First-principles data

compound & system & theory & remark & result \\
\hline
hydroxylated α-Al2O3(0001), with 5.1 terminal OH and 5.1 bridging OH per nm² & N atom (in C6H8N, which has no bond to the surface; bonded to 3 H and C; donating 3 H bonds to O) of reacted aniline (turned into C6H8N (with H from the slab, with no bond to the surface)), coverage 0.73 per nm² & r²SCAN on r²SCAN+rVV10 geometries & other products may be lower & ground-state Bader charge of N -1.31 e; Bader charge on N in the core-hole state, including the charge of the hole -1.31 e; gain in QTAIM electron population of the adsorbate due to the core hole (exaggerates the charge transfer) 0.17 \\
SiO2 (amorphous, 4.1 surface OH per nm²) & N atom (bonded to O and Si of the surface; accepting an H bond from O) of adsorbed atomic N, 0.69 nm⁻² coverage & r²SCAN on r²SCAN+rVV10 geometries & one small patch, and a learned potential made the glass; the surface is metastable, as it has a lower form; a bond of the surface opens; less sure, as electrons probably drifted into a level that the hole pulls down & Bader charge on N in the core-hole state, including the charge of the hole -0.62 e; local spin moment m_s(N) with the core hole present 0.24 μB; gain in QTAIM electron population of the adsorbate due to the core hole (exaggerates the charge transfer) 0.97 \\
bare β-Ga2O3 (010) surface & N atom (bonded to O of the surface) of reacted NF3 (split into NO (with O from the slab, with no bond to the surface) and 3 × F (on Ga)), 0.73 nm⁻² coverage & r²SCAN on r²SCAN+rVV10 geometries & the surface is metastable, as it has a lower form; other products may be lower & ground-state Bader charge of N 0.87 e \\
clean (100)-oriented MgO surface & N atom (bonded to 2 C and Hf) of intact adsorbed Hf(NEtMe)4, 0.71 nm⁻² coverage & r²SCAN on r²SCAN+rVV10 geometries & - & ground-state Bader charge of N -1.27 e; Bader charge on N in the core-hole state, including the charge of the hole -1.20 e; gain in QTAIM electron population of the adsorbate due to the core hole (exaggerates the charge transfer) 0.16 \\
h-BN & magnesium-nitrogen pair (Mg_B–N_B), at the measured lattice, charge -1, atom: N with 2 B at 1.38 to 1.39 Å and 1 Mg at 1.91 Å, 1.6 Å from the defect & r2SCAN meta-GGA & - & ground-state Bader charge of N -2.20 e; shift in the QTAIM atomic charge of N from its value in the defect-free crystal 0.02 e \\
O-covered Ir(111) (0.25 ML, fcc sites, 2×2) & N atom (in C3H9AlN; bonded to 3 C and Al) of reacted AlH3(NMe3) (split into C3H11AlN (on Ir and O) and H (on Ir)), 0.98 nm⁻² coverage & r²SCAN on r²SCAN+rVV10 geometries & other products may be lower; the hole is probably overscreened in this small cell & Bader charge on N in the core-hole state, including the charge of the hole -1.21 e; gain in QTAIM electron population of the adsorbate due to the core hole (exaggerates the charge transfer) 0.35 \\
bare β-Si3N4 (0001) surface & surface N atom (bonded to 2 Si, and to C of the adsorbate; 0.3 Å below the adsorbate-free surface's top heavy atom) beside intact adsorbed hexafluorobutadiene, 0.67 nm⁻² coverage & r²SCAN on r²SCAN+rVV10 geometries & the surface is metastable, as it has a lower form; at best metastable, as a reacted form is lower & ground-state Bader charge of N -1.89 e; Bader charge on N in the core-hole state, including the charge of the hole -1.51 e \\
Ga1 N1 & tin-zinc pair (Sn_Ga–Zn_Ga), charge 0, atom: N with 2 Ga at 1.93 Å, 1 Sn at 2.02 Å and 1 Zn at 2.04 Å, 2.0 Å from the defect & r2SCAN meta-GGA & - & ground-state Bader charge of N -1.58 e; shift in the QTAIM atomic charge of N from its value in the defect-free crystal 0.03 e \\